DFT results

Compound, Symmetry, Case, Functional, Remark, Result, experimental value
SrCa2F6(10-10), #164, 10.2-Å-thick slab, PW91, -, calculated band gap Eg 6.22 eV, -
monoclinic CoGe(100), -, 11.3-Å-thick slab, DFT (LDA), -, DOS near EF (about ±0.2 eV) 0.700 states/eV per atom, -
MgCu2, Fd-3m, "neutral Cu vacancy, 24-atom cell, Mg-rich", MACE-MPA-0 (machine-learned potential), -, ΔEf 0.83 eV, -
NiPO3, #12, "atomically thin sheet, 1 ML", DFT (LDA), not the ground state, net magnetization 0.40 μB per atom, -
Ti2CN, #12, -, DFT-PBEsol, -, DOS near EF (about ±0.4 eV) 0.307 states/eV per atom, -
layered hexagonal AlN(10-10), #194, 11.5-Å-thick slab, DFT-PBE, -, calculated band gap Eg 1.76 eV, "bulk AlN (wurtzite, P63mc): band gap 6.2 eV (298 K)"
chalcopyrite CuAlSe2(110), -, 5.9-Å-thick slab, PET-OMat-S (machine-learned potential), -, surface energy 0.32 J/m^2, -
In5AlP6, #1, "neutral Al-on-In antisite (Al_In) (site 3 of 5), calculated in a cell of 24 atoms", HSE06@PBE, -, calculated largest energy gap near the Fermi level 1.823 eV; calculated HOMO-LUMO gap 1.823 eV, -
lonsdaleite (C), P63/mmc, "(0001) surface, 8.3 Å film, hydrogen-capped", DFT-r2SCAN, -, slab thickness between the outermost non-H nuclei 6.733 Å; shortest distance between non-H atoms 1.527 Å, -
TiGeO4(010), #65, 6.4-Å-thick slab, SevenNet-0+D3(BJ) (machine-learned potential), -, surface energy 0.86 J/m^2, -
BeCdZnSe3(11-20), #156, 5.9-Å-thick slab, DFT-r2SCAN, -, E_vac − E_CBM 3.58 eV, -
WSSe, #164, "atomically thin sheet, 2L", DFT (LDA), doubtful, IP 4.62 eV, -
In2GaAlO6, R3, "neutral In vacancy (site 1 of 2), 40-atom cell, from the pure elements", MACE-MPA-0 (machine-learned potential), -, ΔEf 6.61 eV, -
Sb3GaSe4Te2, #8, "atomically thin sheet, 1 ML", r²SCAN+D3(BJ), doubtful, E_vac − E_CBM 4.54 eV, -
ordered Sc0.25Al0.25Ga0.5N, #160, "neutral vacancy on the Ga sublattice (V_Ga) (site 2 of 2), biaxial ε∥ = +0.8% on (0001), 32 atoms/cell", DFT-HSE06, -, calculated largest energy gap near the Fermi level 1.478 eV; calculated HOMO-LUMO gap 0.000 eV; highest spin magnetic moment among all atomic sites 0.399 Bohr magnetons, -
ordered Zr0.5Ti0.5AsBr, #10, "atomically thin sheet, 2L", optB86b-vdW, -, work function φ 5.06 eV, -
ordered LiTa0.5Nb0.5O3, #146, "neutral native Li interstitial (Li_i), calculated in a cell of 40 atoms", DFT-PBE, doubtful, total spin magnetic moment of the cell 0.241 Bohr magnetons; highest spin magnetic moment among all atomic sites 0.033 Bohr magnetons, -
ordered Si0.0625Ge0.9375, #156, "neutral Si-on-Ge antisite (Si_Ge) (site 4 of 15), calculated in a cell of 48 atoms", DFT-PBEsol, -, average outward relaxation of the first-neighbor shell around the defect -0.041 Å; maximum host-atom displacement Δr_max 0.043 Å, -
SnGeSi, C2/m, "(001) surface, 10.6 Å film, hydrogen-capped", DFT-PBEsol, -, E_vac − E_CBM 3.85 eV, -
Si2N2O, #36, -, PBE+D3, -, calculated largest energy gap near the Fermi level 5.611 eV; calculated HOMO-LUMO gap 5.611 eV, -
ZrTiSi2, Pmn21, -, DFT-PBEsol, -, unit-cell parameter a 3.698 Å; b lattice parameter 6.697 Å; cell length c 5.139 Å, -
CuCrBr4, #10, "S replacing Br (S_Br) (next to 1 Cr and 2 Cu), 1 of 16 replaced", MACE-MPA-0 (machine-learned potential), doubtful: it includes the strain energy of another functional's geometry, energy of substitution 0.63 eV, -
ordered Zn0.5Cd0.5S0.5Se0.5, #6, -, DFT-PBE, -, volume per atom 24.7 Å^3/atom, -
ordered Hf0.75Ti0.25C, #65, -, DFT-PBEsol, -, unit-cell parameter a 6.415 Å; b lattice parameter 9.077 Å; cell length c 3.214 Å, -